With DFT (r2SCAN), we obtain for a neutral F interstitial (F$_{i}$) in Sn$_6$GeSi$_5$ (P3m1) (36-atom cell, chemical potentials of the pure elements) an E$_{form}$ of -2.62 eV. Calculations on a neutral Pd vacancy defect (Vac$_{Pd}$) (site 2 of 4) in LaPd$_9$In$_2$ (P4/mmm) (24-atom cell, chemical potentials of the pure elements) with DFT (PBEsol) yield an E$_{form}$ of 1.28 eV. Calculations on a neutral C vacancy (site 5 of 5) in TaNbC2 (P-1) (32-atom cell, from the pure elements) with r2SCAN+SOC (remark: doubtful: it includes the strain energy of another functional's geometry) yield an E$_{form}$ of 0.44 eV. With r2SCAN+SOC, we obtain for a neutral B interstitial in YPd2Sb (P63/mmc) (32-atom cell, from the pure elements) (remark: doubtful) an E$_{form}$ of 1.56 eV. Calculations on neutral antisite Li on the Se sublattice (Li$_{Se}$) (3-fold site) in Cs$_2$Li$_2$ThSe$_4$ (C2/m) (27-atom cell, chemical potentials of the pure elements) with MS1 (remark: doubtful: it includes the strain energy of another functional's geometry) yield an E$_{form}$ of 5.53 eV. Calculations on neutral antisite Ga on the P sublattice (Ga$_{P}$) (next to 1 Ga and 3 In) in In$_4$Ga$_2$P$_3$Sb$_3$ (C2) (24-atom cell, chemical potentials of the pure elements) with DFT (LDA) (remark: doubtful: it includes the strain energy of another functional's geometry) yield an E$_{form}$ of 1.19 eV. With DFT (r2SCAN), we obtain for a neutral Sr interstitial (Sr$_{i}$) in LiSrCrF$_6$ (P312) (27-atom cell, chemical potentials of the pure elements) an E$_{form}$ of -0.82 eV. With hybrid DFT (HSE06), we obtain for a neutral Zn interstitial (Zn$_{i}$) in La$_2$Pd$_3$Zn$_6$ (P31m) (33-atom cell, chemical potentials of the pure elements) (remark: doubtful: it includes the strain energy of another functional's geometry) an E$_{form}$ of 0.88 eV. With MACE-MPA-0 (machine-learned potential), we obtain for neutral antisite Co on the Al sublattice (Co$_{Al}$) (site 3 of 3) in Co$_4$PtAl$_5$ (P4/mmm) (40-atom cell, chemical potentials of the pure elements) an E$_{form}$ of 1.69 eV. With DFT (r2SCAN), we obtain for a neutral Y vacancy defect (Vac$_{Y}$) (next to 12 Ni, 1 Pt and 3 Y) in Y$_3$PtNi$_8$ (Cm) (36-atom cell, chemical potentials of the pure elements) an E$_{form}$ of 2.71 eV. With SevenNet-l3i5 (machine-learned potential), we obtain for a neutral Pt vacancy defect (Vac$_{Pt}$) in SrPtIn$_4$ (P2$_1$/m) (24-atom cell, chemical potentials of the pure elements) an E$_{form}$ of 1.69 eV. Calculations on a neutral Ca vacancy defect (Vac$_{Ca}$) (12-fold site) in Ca$_5$Ag (C2/m) (36-site supercell, μ_Ca at the Ca-rich limit) with DFT (PBEsol) yield an E$_{form}$ of 0.98 eV. With PET-OMAD-S+D3(BJ) (machine-learned potential), we obtain for a neutral Se vacancy defect (Vac$_{Se}$) (site 1 of 3) in HfPt$_4$S$_4$Se$_6$ (C2/m) (30-atom cell, chemical potentials of the pure elements) an E$_{form}$ of 2.27 eV. With hybrid DFT (HSE06), we obtain for a neutral N interstitial (N$_{i}$) in Ca$_3$AsP$_2$ (P$\bar{6}$2m) (36-atom cell, chemical potentials of the pure elements) (remark: doubtful: it includes the strain energy of another functional's geometry) an E$_{form}$ of 0.53 eV. Calculations on a neutral Te vacancy defect (Vac$_{Te}$) (site 1 of 2) in Ag$_2$SnGeTe$_4$ (Fmm2) (32-atom cell, chemical potentials of the pure elements) with optPBE-vdW (remark: doubtful: it includes the strain energy of another functional's geometry) yield an E$_{form}$ of 0.14 eV. With PET-OMat-S (machine-learned potential), we obtain for a neutral Al vacancy defect (Vac$_{Al}$) (site 4 of 5) in ScAl$_5$N$_6$ (P3m1) (48-atom cell, chemical potentials of the pure elements) an E$_{form}$ of 8.65 eV.